Computed values

r2SCAN+rVV10 run on polar orthorhombic (Pca21) ZrO2 with Zn on 9.38% of the cation sites and compensating vacancies on 4.69% of the O sites, stress-free, one quasi-random Zr29Zn3O61 cell, single domain, axis 1 the long one and 3 along the polarization as counted from fluorite (remark: not checked against measurements) finished: piezoelectric charge constant d33 = -1.4 pm/V, piezoelectric charge constant d31 = -0.5 pm/V, piezoelectric charge constant d32 = -3.2 pm/V, piezoelectric charge constant d15 = -1.6 pm/V, piezoelectric charge constant d24 = 9.9 pm/V, effective piezoelectric coefficient d33,f of a clamped film along c = -2.78 pm/V
r2SCAN meta-GGA run on ferroelectric HfO2 (space group Pca2_1) with yttrium on 12.5% of the cation sites filling contiguous a-normal cation layers in succession and compensated by vacancies on 3.12% of the oxygen sites, σ = 0, Hf28Y4O62 simulation cell, monodomain, direction 1 = longest axis, direction 3 = +P defined from the fluorite structure (remark: not checked against measurements) finished: piezoelectric charge constant d33 = -1.6 pm/V, piezoelectric charge constant d31 = -0.5 pm/V, piezoelectric charge constant d32 = -2.5 pm/V, piezoelectric charge constant d15 = -0.9 pm/V, piezoelectric charge constant d24 = 9.7 pm/V, effective piezoelectric coefficient d33,f of a clamped film along c = -2.55 pm/V
HSE06 hybrid DFT run on wurtzite-structure GaN containing 12.5 at.% lithium and 25 at.% zirconium relative to total cations, stress-free, Ga30Zr12Li6N48 SQS supercell, one configuration, monodomain (remark: the same calculation in r2SCAN+rVV10 missed its lab check) finished: piezoelectric charge constant d33 = 29.7 pm/V, piezoelectric charge constant d31 = -9.6 pm/V, piezoelectric charge constant d15 = -2.4 pm/V, effective piezoelectric coefficient d33,f of a clamped film along c = 17.43 pm/V
r2SCAN meta-GGA run on vacancy-compensated Tm-doped Pca2₁ HfO2, Tm on 12.5% of cation sites and vacancies on 3.12% of O sites, at zero stress, single quasirandom Hf28Tm4O62 supercell without domain walls, tensor axes: 1 long axis, 3 along P (P = 0 in fluorite) (remark: not checked against measurements) finished: piezoelectric charge constant d33 = -0.7 pm/V, piezoelectric charge constant d31 = 0.0 pm/V, piezoelectric charge constant d32 = -2.5 pm/V, piezoelectric charge constant d15 = 1.7 pm/V, piezoelectric charge constant d24 = 8.1 pm/V, effective piezoelectric coefficient d33,f of a clamped film along c = -1.50 pm/V
DFT (PBEsol) run on polar orthorhombic (Pca21) ZrO2 with Ca on 3.12% of the cation sites, compensating vacancies on 1.56% of the O sites and uncompensated vacancies on 3.12% of the O sites, stress-free, one quasi-random Zr31CaO61 cell, single domain, axis 1 the long one and 3 along the polarization as counted from fluorite (remark: not checked against measurements) finished: piezoelectric charge constant d33 = -4.1 pm/V, piezoelectric charge constant d31 = 0.0 pm/V, piezoelectric charge constant d32 = -3.2 pm/V, piezoelectric charge constant d15 = -1.7 pm/V, piezoelectric charge constant d24 = 9.9 pm/V, effective piezoelectric coefficient d33,f of a clamped film along c = -5.24 pm/V
DFT-LDA run on polar orthorhombic (Pca21) ZrO2 with N on 3.12% of the anion sites and compensating vacancies on 1.56% of the O sites, stress-free, Zr32O61N2 cell, single domain, axis 1 the long one and 3 along the polarization as counted from fluorite (remark: not checked against measurements) finished: piezoelectric charge constant d33 = -2.5 pm/V, piezoelectric charge constant d31 = -0.2 pm/V, piezoelectric charge constant d32 = -2.9 pm/V, piezoelectric charge constant d15 = -1.3 pm/V, piezoelectric charge constant d24 = 9.4 pm/V, effective piezoelectric coefficient d33,f of a clamped film along c = -3.56 pm/V
HSE06 hybrid DFT run on hexagonal wurtzite GaN having Zn on 18.8% of its cation sites and compensating vacancies on 6.25% of its N sites, stress-free, Ga39Zn9N45 SQS supercell, one configuration, monodomain (remark: the same calculation in r2SCAN+rVV10 missed its lab check) finished: piezoelectric charge constant d33 = 3.7 pm/V, piezoelectric charge constant d31 = -1.9 pm/V, piezoelectric charge constant d15 = -3.5 pm/V, effective piezoelectric coefficient d33,f of a clamped film along c = 2.63 pm/V
HSE06 hybrid DFT run on HfO2 with tungsten on 6.25% of its cation sites and charge-compensating vacancies on 3.12% of its cation sites, in the polar orthorhombic Pca2_1 phase, at zero stress, single quasirandom Hf29W2O64 supercell without domain walls, tensor axes: 1 long axis, 3 along P (P = 0 in fluorite) (remark: not checked against measurements) finished: piezoelectric charge constant d33 = -4.3 pm/V, piezoelectric charge constant d31 = -17.4 pm/V, piezoelectric charge constant d32 = -3.1 pm/V, piezoelectric charge constant d15 = -8.4 pm/V, piezoelectric charge constant d24 = 1.2 pm/V, effective piezoelectric coefficient d33,f of a clamped film along c = -7.09 pm/V
r2SCAN+rVV10 run on wurtzite GaN with Zn on 16.7% of the cation sites and Ge on 16.7% of the cation sites, stress-free, one quasi-random Ga32Zn8Ge8N48 cell, single domain (remark: this method missed its lab check) finished: piezoelectric charge constant d33 = 2.6 pm/V, piezoelectric charge constant d31 = -1.4 pm/V, piezoelectric charge constant d15 = -3.3 pm/V, effective piezoelectric coefficient d33,f of a clamped film along c = 1.88 pm/V
r2SCAN+rVV10 run on w-GaN:Sc with Sc at 16.7% of cation sites, stress-free, Ga40Sc8N48 SQS supercell, one configuration, monodomain (remark: this method missed its lab check) finished: piezoelectric charge constant d33 = 5.8 pm/V, piezoelectric charge constant d31 = -2.6 pm/V, piezoelectric charge constant d15 = -3.5 pm/V, effective piezoelectric coefficient d33,f of a clamped film along c = 3.89 pm/V
DFT-LDA run on layered Al-doped Pca2₁ ZrO2, Al on 6.25% of cation sites filling adjacent cation planes ⊥ b in turn, with compensating vacancies on 1.56% of O sites, σ = 0, Zr30Al2O63 simulation cell, monodomain, direction 1 = longest axis, direction 3 = +P defined from the fluorite structure (remark: not checked against measurements) finished: piezoelectric charge constant d33 = -4.2 pm/V, piezoelectric charge constant d31 = -0.6 pm/V, piezoelectric charge constant d32 = -3.3 pm/V, piezoelectric charge constant d15 = -1.7 pm/V, piezoelectric charge constant d24 = 13.9 pm/V, effective piezoelectric coefficient d33,f of a clamped film along c = -5.40 pm/V
DFT (PBEsol) run on polar orthorhombic (Pca21) ZrO2 with Ga on 3.12% of the cation sites and Nb on 3.12% of the cation sites, stress-free, one quasi-random Zr30GaNbO64 cell, single domain, axis 1 the long one and 3 along the polarization as counted from fluorite (remark: not checked against measurements) finished: piezoelectric charge constant d33 = -2.4 pm/V, piezoelectric charge constant d31 = -3.9 pm/V, piezoelectric charge constant d32 = -3.2 pm/V, piezoelectric charge constant d15 = -4.1 pm/V, piezoelectric charge constant d24 = 11.0 pm/V, effective piezoelectric coefficient d33,f of a clamped film along c = -4.63 pm/V
HSE06 hybrid DFT run on wurtzite AlN with In on 16.7% of the cation sites and Y on 16.7% of the cation sites, stress-free, one quasi-random Al32In8Y8N48 cell, single domain (remark: the same calculation in r2SCAN+rVV10 missed its lab check) finished: piezoelectric charge constant d33 = 9.4 pm/V, piezoelectric charge constant d31 = -4.1 pm/V, piezoelectric charge constant d15 = -4.8 pm/V, effective piezoelectric coefficient d33,f of a clamped film along c = 6.03 pm/V
r2SCAN meta-GGA run on wurtzite ZnO with In on 4.17% of the cation sites and compensating vacancies on 2.08% of the cation sites, stress-free, one quasi-random Zn45In2O48 cell, single domain (remark: the same calculation in r2SCAN+rVV10 missed its lab check) finished: piezoelectric charge constant d33 = 22.4 pm/V, piezoelectric charge constant d31 = -8.7 pm/V, piezoelectric charge constant d15 = -13.2 pm/V, effective piezoelectric coefficient d33,f of a clamped film along c = 12.01 pm/V
DFT-LDA run on polar orthorhombic (Pca21) ZrO2 with Ce on 6.25% of the cation sites, with the dopants filling adjacent cation planes in turn, normal to the polar phase's c axis, stress-free, Zr30Ce2O64 cell, single domain, axis 1 the long one and 3 along the polarization as counted from fluorite (remark: not checked against measurements) finished: piezoelectric charge constant d33 = -4.2 pm/V, piezoelectric charge constant d31 = -0.1 pm/V, piezoelectric charge constant d32 = -3.2 pm/V, piezoelectric charge constant d15 = -1.4 pm/V, piezoelectric charge constant d24 = 9.3 pm/V, effective piezoelectric coefficient d33,f of a clamped film along c = -5.45 pm/V
DFT-LDA run on polar orthorhombic ZrO2 containing Si on 3.12% of cation sites and uncompensated V_O on 1.56% of O sites, at zero stress, single quasirandom Zr31SiO63 supercell without domain walls, tensor axes: 1 long axis, 3 along P (P = 0 in fluorite) (remark: not checked against measurements) finished: piezoelectric charge constant d33 = -4.6 pm/V, piezoelectric charge constant d31 = -0.3 pm/V, piezoelectric charge constant d32 = -2.2 pm/V, piezoelectric charge constant d15 = -2.0 pm/V, piezoelectric charge constant d24 = 10.7 pm/V, effective piezoelectric coefficient d33,f of a clamped film along c = -5.48 pm/V
r2SCAN meta-GGA run on silicon-doped wurtzite AlN (6.25% of the cation sites) with 2.08% compensating cation vacancies, stress-free, Al44Si3N48 SQS supercell, one configuration, monodomain (remark: the same calculation in r2SCAN+rVV10 missed its lab check) finished: piezoelectric charge constant d33 = 5.0 pm/V, piezoelectric charge constant d31 = -2.0 pm/V, piezoelectric charge constant d15 = -2.6 pm/V, effective piezoelectric coefficient d33,f of a clamped film along c = 3.92 pm/V
DFT (PBEsol) run on w-GaN:B with B at 12.5% of cation sites, stress-free, Ga42B6N48 SQS supercell, one configuration, monodomain (remark: the same calculation in r2SCAN+rVV10 missed its lab check; functionals disagree widely) finished: piezoelectric charge constant d33 = 1.6 pm/V, effective piezoelectric coefficient d33,f of a clamped film along c = 1.07 pm/V
HSE06 hybrid DFT run on w-Al0.83Sc0.17N:Ga with Ga at 16.7% of cation sites, stress-free, Al32Sc8Ga8N48 SQS supercell, one configuration, monodomain (remark: the same calculation in r2SCAN+rVV10 missed its lab check) finished: piezoelectric charge constant d33 = 8.9 pm/V, piezoelectric charge constant d31 = -3.5 pm/V, piezoelectric charge constant d15 = -2.8 pm/V, effective piezoelectric coefficient d33,f of a clamped film along c = 6.00 pm/V
DFT-LDA run on wurtzite AlN with Mg on 4.17% of the cation sites and Ti on 4.17% of the cation sites, stress-free, one quasi-random Al44Mg2Ti2N48 cell, single domain (remark: the same calculation in r2SCAN+rVV10 missed its lab check) finished: piezoelectric charge constant d33 = 7.3 pm/V, piezoelectric charge constant d31 = -2.9 pm/V, piezoelectric charge constant d15 = -3.0 pm/V, effective piezoelectric coefficient d33,f of a clamped film along c = 5.25 pm/V
r2SCAN+rVV10 run on arsenic-substituted Al0.67Sc0.33N in the wurtzite structure at an anion-site concentration of 4.17%, stress-free, Al32Sc16N46As2 SQS supercell, one configuration, monodomain (remark: this method missed its lab check) finished: piezoelectric charge constant d33 = 13.3 pm/V, piezoelectric charge constant d31 = -4.9 pm/V, piezoelectric charge constant d15 = -2.8 pm/V, effective piezoelectric coefficient d33,f of a clamped film along c = 8.45 pm/V
r2SCAN meta-GGA run on vacancy-compensated Al-doped Pca2₁ Hf0.75Zr0.25O2, Al on 12.5% of cation sites and vacancies on 3.12% of O sites, at zero stress, single quasirandom Hf21Zr7Al4O62 supercell without domain walls, tensor axes: 1 long axis, 3 along P (P = 0 in fluorite) (remark: not checked against measurements; uncertain, as one strain is very soft) finished: piezoelectric charge constant d33 = -7.8 pm/V, piezoelectric charge constant d31 = -10.2 pm/V, piezoelectric charge constant d32 = 2.0 pm/V, piezoelectric charge constant d15 = -2.1 pm/V, piezoelectric charge constant d24 = 4.8 pm/V
DFT-LDA run on polar orthorhombic (Pca21) HfO2 with La on 6.25% of the cation sites, Ce on 3.12% of the cation sites and compensating vacancies on 1.56% of the O sites, stress-free, one quasi-random Hf29La2CeO63 cell, single domain, axis 1 the long one and 3 along the polarization as counted from fluorite (remark: not checked against measurements) finished: piezoelectric charge constant d33 = -3.1 pm/V, piezoelectric charge constant d31 = -0.6 pm/V, piezoelectric charge constant d32 = -2.0 pm/V, piezoelectric charge constant d15 = -1.2 pm/V, piezoelectric charge constant d24 = 8.0 pm/V, effective piezoelectric coefficient d33,f of a clamped film along c = -4.00 pm/V
r2SCAN meta-GGA run on wurtzite AlN doped with 50% Sc on the cation sites, with the dopants aligned in continuous columns along the c axis, single-domain configuration, supercell of Al24Sc24N48, σij = 0 for all components (remark: uncertain, as one strain is very soft; functionals disagree widely) finished: piezoelectric charge constant d33 = 62.4 pm/V